Simulation summary

Q: What does HSE06 give for C_i in a-HfO2/a-SiO2 between TiN(001) electrodes (+1.7 O/nm²) (in the electrode's outer plane at interface 1 (with the amorphous HfO2), 8.6×10¹³ per cm²) (remark: one site in one model)?
A: The net atomic charge of C from Bader analysis is -0.89 e.

Q: What does PBEsol give for interstitial carbon in an a-HfO2 stack contacted on both sides by TiN(001) electrodes (in the electrode's outer plane at interface 1, 8.6×10¹³ per cm²) (remark: one site in one model)?
A: The net atomic charge of C from Bader analysis is -0.68 e.